Simulation summary

With G₀W₀@r²SCAN, we obtain for MgZn3 (Pm-3m) a hot-electron lifetime at 2 eV (G0W0) of 11.5 fs, a G0W0 electron inelastic mean free path at 2 eV of 16.3 nm, a G0W0 electron inelastic mean free path at 5 eV of 4.4 nm, an inelastic lifetime τ of 2 eV holes in the G0W0 approximation of 9.6 fs and a hole IMFP at 2 eV (G0W0) of 12.9 nm.
With r²SCAN, we obtain for LiMg4InSi (P4/mmm, tetragonal) an atomic volume of 20.7 A^3/atom.